Compound & Space group & System & Method & Remark & Surface energy per unit area [J m-2] \\
\hline
lead(II) oxide(010) surface & Ibam, No. 72 & - & r²SCAN & - & 0.14 \\
ScTi2Os3 & P4/mmm & (101) surface & GGA-PBEsol & - & 3.05 \\
Li$_3$NiIr$_5$Zn(100) surface & Cm, No. 8 & spin-restricted & GGA-PBEsol & - & 1.83 \\
LiAl$_2$PS$_2$(100) surface & Pnnm, No. 58 & - & r²SCAN & - & 0.24 \\
Zr$_8$Re(20$\bar{1}$) surface & C2/m, No. 12 & - & r²SCAN & perhaps lowered by a distortion & 1.70 \\
Ti$_2$GaN MAX phase(10$\bar{1}$1) surface & - & - & GGA-PBEsol & - & 2.13 \\
ordered Cs$_2$Hg$_{0.5}$Cd$_{0.5}$Sn(100) surface & P4$_2$/m, No. 84 & - & r²SCAN+rVV10 & - & 0.32 \\
Ta$_3$Os(110) surface & P4/mmm, No. 123 & - & GGA-PBEsol & - & 2.98 \\
Li$_4$Au$_2$Te$_3$(01$\bar{1}$2) surface & P$\bar{3}$m1, No. 164 & - & r²SCAN+D4 & perhaps lowered by a distortion & 0.27 \\
FeAlN$_2$(101) surface & P$\bar{4}$m2, No. 115 & - & r²SCAN & may be polar & 2.15 \\
MgZnSiO$_4$(201) surface & Pnma, No. 62 & - & r²SCAN & - & 1.28 \\
Ca7(CN2)3F8 & R-3m & (0001) surface & r²SCAN & - & 0.44 \\